First-principles data

Task: estimate the DFT-r2SCAN result for NbPt6Zn (P4/mmm).
Answer: E_form -0.6 eV/atom

Q: What does DFT-r2SCAN give for BaCuIn2Sn (I4mm)?
A: The ωp is 4.42 eV, the RMS Fermi velocity is 7.43 ×10⁵ m/s, the resistivity–mean free path product (ρλ) is 20.1 ×10⁻¹⁶ Ω m², the lowest free-carrier plasma energy is 3.23 eV, the maximum Drude plasma frequency is 4.91 eV and the ρλ product along the best axis is 17.2 ×10⁻¹⁶ Ω m².

Q: What does DFT-HSE06 give for LiPuBr5 (C2/c)?
A: The computed band gap Eg is 1.9 eV.

Task: estimate the DFT-HSE06 result for CaAlNbO5 (C2/c).
Answer: computed band gap Eg 4.8 eV

Task: estimate the DFT-r2SCAN result for BaMnS3 (Pnma).
Answer: me* along a 0.92 m_e, electron effective mass along the b axis 2.1 m_e and electron effective mass along [001] 10 m_e

Task: estimate the r2SCAN+U result for Na2ZnU2(C2O4)6·4H2O (P-1).
Answer: E_form -1.6 eV/atom

Q: What does DFT-r2SCAN give for Li2O3Ta (Immm)?
A: The C_abs/V of a small sphere in water (400–700 nm) is 24 μm²/μm³ and the C_abs/V of a small sphere in water (700–1350 nm) is 13 μm²/μm³.

Task: estimate the r2SCAN+U result for Li8CoO6 (P63cm).
Answer: hole effective mass in the ab plane 4.6 m_e and effective hole mass along the crystallographic c axis 9.4 m_e